{"formula": "amorphous Al2O3 film surface with an areal OH density of 7.2/nm²", "case": "reaction O-[C6H15Si]* + MoO2Cl2 → O-MoOCl2(O[C6H15Si])* at a full inhibitor layer of butyl(dimethylamino)dimethylsilane (bound by SiMe2(nBu)(NMe2) + H* → SiC6H15* + C2H7N; 2.7 per nm²), less one molecule per cell,, 1.11 nm² periodic slab, gas held at 10 Pa", "xc": "transition-state theory on r2SCAN+rVV10", "remark": "not checked against measurements; an unconfirmed saddle; one patch of a glass that a learned potential made; the product can fall back, so it assumes a further step that takes 1 s; the reference layer relaxed to a lower form; the slab has a lower form; with estimated vibrations", "log10 of the net turnover frequency in s⁻¹ at 250 °C, neglecting competing reactions": -3.4, "log10 of the net turnover frequency in s⁻¹ at 400 °C, neglecting competing reactions": -4.5, "log10 of the net turnover frequency in s⁻¹ at 550 °C, neglecting competing reactions": -6.2}
{"formula": "amorphous InZnO_x (In/Zn = 1/3)", "case": "O atom (bonded to 1 In and 3 Zn; 3.73 Å from the defect) at an O vacancy holding two H (charge 0; as two H on metals; the missing O was bonded to 3 In and 1 Zn; nearest metals In at 2.1 Å, Zn at 2.1 Å, In at 2.2 Å, In at 2.6 Å and Zn at 2.9 Å)", "xc": "HSE06 on r2SCAN geometries", "remark": "such values missed their lab check; a learned potential made the glass", "C_Q(¹⁷O) [MHz]": -3.37}
{"formula": "α-quartz silica", "sg": "P3_221", "case": "Mg_Si defect, charge -1, spin 1/2, about C1 symmetry, nucleus: Si with 4 O at 1.57 to 1.64 Å, 3.99 Å from the atom with the most spin", "xc": "r2SCAN on HSE06 geometries", "remark": "HSE06, which gave the structure, may spread the hole too far", "local spin population from Voronoi analysis [electrons]": 0.000}
{"formula": "step in which adsorbed WBr5 and adsorbed SiH3 react to give adsorbed WBr4 and adsorbed SiH3Br on Si-terminated tetragonal WSi2(112)", "xc": "r2SCAN+rVV10//rev-vdW-DF2", "remark": "the same calculation in rev-vdW-DF2 missed its lab check; further bonds break past the saddle; the top lies below the separated reactants or products", "activation barrier from reactants adsorbed at infinite separation [eV]": 0.09}
{"formula": "Hf0.5Zr0.5O2/SiO2 on Si(001)", "case": "Si atom (bonded to 3 O at 1.62 to 1.67 Å and 1 Si at 2.51 Å; 1.4 Å from the defect's centre; 2.4 Å into the amorphous SiO2 from the Si/SiO2 interface at the channel's upper face) at an O vacancy (charge 0; 2.2 Å into the amorphous SiO2 from the Si/SiO2 interface at the channel's upper face) in a stack", "xc": "HSE06 ΔSCF", "remark": "atoms' shifts narrowly missed their lab check; one small model of the interface; the frozen core made Si's shifts 12% too large in test molecules; includes this model's interface dipole", "Si 2p binding energy shift with respect to the average in the interior of defect-free silicon [eV]": 3.17}
{"formula": "MnP-type molybdenum monoarsenide", "sg": "Pnma", "case": "r²SCAN geometry, b < a < c setting", "xc": "PBEsol + Boltzmann transport with a constant mean free path", "remark": "not checked against measurements", "three-axis average of the transverse orbital MR at a field-mean free path product of 100 T nm [%]": 1.2, "three-axis average of the transverse orbital MR at a field-mean free path product of 1000 T nm [%]": 30, "three-axis-averaged longitudinal orbital magnetoresistance at Bλ = 100 T·nm [%]": 0.73, "three-axis-averaged longitudinal orbital magnetoresistance at Bλ = 1000 T·nm [%]": 14}
{"formula": "InGaZnO4 (amorphous, quench rate = 3 K/ps)", "case": "In atom (bonded to 6 O at 2.08 to 2.41 Å), pristine, quenched model 5", "xc": "HSE06 on r2SCAN geometries", "remark": "such values missed their lab check, which had only other elements; a learned potential made the glass", "¹¹⁵In quadrupole coupling C_Q (eQV_zz/h) [MHz]": 251}
{"formula": "CH3CH2CH2* → CH3CHCH2* + H* on the Si-terminated TaSi2(10-12) surface", "xc": "harmonic transition-state theory on r2SCAN+rVV10//rev-vdW-DF2", "remark": "the same calculation in rev-vdW-DF2 missed its lab check on barriers", "lg(k_fwd/s⁻¹) at 200 °C": 1.9, "lg(k_fwd/s⁻¹) at 300 °C": 3.8, "lg(k_fwd/s⁻¹) at 400 °C": 5.1, "common logarithm of the rate constant of the back reaction in s⁻¹ per site, at 300 °C and unit coverages": 5.5}